First-principles data

According to ωB97M-V/SMD//B3LYP-D4 with no outer waters, the aqueous [Ge(C2H3NO2)(OH)3]⁻ ion (trigonal bipyramidal, singlet, ligand bound by 1 O on N and 1 carbonyl O; ligand, in any protonation state: acetohydroxamate) has an intrinsic atomic orbital charge on Ge of 1.67 e, an intrinsic atomic orbital charge on the acetohydroxamate ligand of -1.14 e, a mean intrinsic atomic orbital charge per hydroxide ligand of -0.51 e and an intrinsic atomic orbital charge on the most positive H of 0.402 e.